Computed values

r2SCAN on r2SCAN+rVV10 geometries gives a freestanding HfO2 membrane with (101) faces and 6 cation layers, derived from the tetragonal P42/nmc polymorph (indexed on a 3.6 × 3.6 × 5.2 Å cell, with 2 H2O taken up on each face, doped with 2 Al for Hf and 1 O vacancy per 45 Å² cell, dopants in the second cation layer at the face with the lower vacuum level before doping) (remark: not checked against measurements; includes the doped film's leaving its phase) a solution energy relative to corundum and monoclinic HfO2 of 0.489 eV per Al.